Calculations on the (010) surface of ZrTi2N3 in Immm (6.5 Å film) with PET-OMat-S (machine-learned potential) yield a γ_surf of 1.10 J m-2. With r²SCAN, we obtain for Sn5Ge7 in C2, #5 an a-axis length of 8.897 angstrom, a b lattice parameter of 8.965 angstrom and a unit-cell parameter c of 7.540 angstrom. Calculations on lutetium(0001) in P63/mmc, #194 (10.7 Å film) with GGA-PBE yield a WF of 2.74 eV. Measurements on Lu (hcp, P63/mmc) find a work function of 3.3 eV. Calculations on the point defect Zn_{In} in indium antimonide in P3m1, #156 (1 in 18) with DFT-LDA (remark: doubtful: it includes the strain energy of another functional's geometry) yield a ΔE_sub of 0.64 eV. With GGA-PBE, we obtain for In5GaPAs5 in Cm, #8 a mass per unit volume of 5.174 g/cc, a mean nearest-neighbor separation of 2.587 angstrom, an a-axis length of 14.24 angstrom, a b lattice parameter of 4.297 angstrom, a unit-cell parameter c of 12.17 angstrom and a conventional unit cell angle β of 115.3 degrees. Calculations on the point defect In_{Sn} in zinc-blende Sn0.5Ge0.5 (1 in 16) with GGA-PBEsol (remark: doubtful) yield an average DOS within approximately ±0.4 eV of the Fermi level of 0.120 states/eV per atom. Calculations on AlBN2(11-20) in R3m, #160 (8.6 Å film) with MACE-MPA-0 (machine-learned potential) yield a γ_surf of 1.02 J m-2. With HSE03, we obtain for ScInO3(11-20) in R3c, #161 (5.4 Å film) an ionisation energy of 7.30 eV. With rev-vdW-DF2, we obtain for the point defect Cl_{Se} (site 1 of 4) in MoSeTe in Pm, #6 (1 in 8) an average DOS within approximately ±0.4 eV of the Fermi level of 0.345 states/eV per atom. With HSE06@PBE, we obtain for a sheet of Si4H (with Br for the outermost H) a conduction band minimum below the vacuum level of 4.20 eV. Calculations on pyrite-type palladium diarsenide with GGA-PBEsol yield an E_form of -0.35 eV atom⁻¹. Calculations on the point defect Zn_{Al} in Nb6AlSiC4 in P-6m2, #187 (1 in 4) with GGA-PBE yield an average DOS within approximately ±0.4 eV of the Fermi level of 0.374 states/eV per atom. With GGA-PBE, we obtain for the point defect N_{O} (next to 2 La, 2 Lu and 1 Y) in La2YLuO6 in Pm, #6 (1 in 24) an a-axis length of 5.964 angstrom, a b lattice parameter of 3.793 angstrom, a unit-cell parameter c of 6.648 angstrom, a ⟨dNN⟩ (dopant site, 5-fold coordination) of 2.630 angstrom and a relative change in mean atomic volume of 0.264 %. Calculations on Ti3CrCN3(010) in Cm, #8 (7.5 Å film) with GGA-PBEsol yield a WF of 3.70 eV. With GGA-PBE, we obtain for GeSiN2O in Cc, #9 a calculated band gap of 4.07 eV. Calculations on ordered Ti2Sn0.5Ge0.5O6 in C222, #21 with rigid-ion Morse (force field) (remark: doubtful: the cell and its end members may not have kept one structure) yield a mixing enthalpy with respect to C222 Ti2SnO6 and C222 Ti2GeO6 of 4.846 meV/atom.